DFT results

Crystal & System & Theory & Remark & Φ_(surface+adsorbate) [eV] \\
\hline
bare Rh(111) & adsorbed product of the step Cu(acac)2 → Cu(acac)* + acac*, coverage 1.01 per nm² & r2SCAN on r2SCAN+rVV10 geometries & the product may have lower forms & 4.03 \\
Ru(0001) surface with a monolayer of hydrogen adsorbed at fcc hollow sites & intact adsorbed CF, areal coverage of 0.99 per square nanometer & r2SCAN on r2SCAN+rVV10 geometries & at best metastable, as a reacted form is lower; a bond of the surface opens & 5.09 \\
bare Pt(111) & adsorbed product of the step GaMe3 → GaMe2* + Me*, coverage 0.94 per nm² & r2SCAN on r2SCAN+rVV10 geometries & the program warned about the relaxation's electronic state; the product may have lower forms & 5.17 \\
bare Al(111) surface & adsorbed product of the step O2 → O* + O* (O2 dissociates at its O-O bond), areal coverage of 0.91 per square nanometer & r2SCAN on r2SCAN+rVV10 geometries & the product may have lower forms & 4.02 \\